Calculated properties

amorphous In-Ga mixed oxide with a molar In-to-Ga ratio of 3:1, O atom (bonded to 1 In and 2 Ga; 2.77 Å from the defect) at interstitial H (charge -1; as a hydroxyl; nearest metals In at 2.6 Å, Ga at 2.8 Å, Ga at 2.8 Å, In at 2.9 Å and Ga at 3.0 Å) by HSE06 on r2SCAN geometries (remark: such values missed their lab check; a learned potential made the glass; it may ionize in a larger cell; metals trap two of the electrons, and in HSE06 such forms are almost never as stable as charge +1) → nuclear quadrupole coupling constant C_Q of ¹⁷O 3.66 MHz
gas-phase reaction BCl2(OEt) → BCl(OEt) + Cl by a collision-limit estimate on CCSD(T)//PBE0-D3(BJ) (remark: not checked against measurements) → log10 of the upper limit to the high-pressure-limit rate constant (s⁻¹) at 200 °C -37.3, log10 of the upper limit to the high-pressure-limit rate constant (s⁻¹) at 300 °C -27.7, log10 of the upper limit to the high-pressure-limit rate constant (s⁻¹) at 400 °C -21.0